Calculated properties

Crystal; Symmetry; System; Functional; E_f [eV/atom]
Rb2HfF6; P-3m1; -; r²SCAN; -3.70
Nb3Mo3Al2; Pmm2, orthorhombic; spin-restricted; r²SCAN; -0.25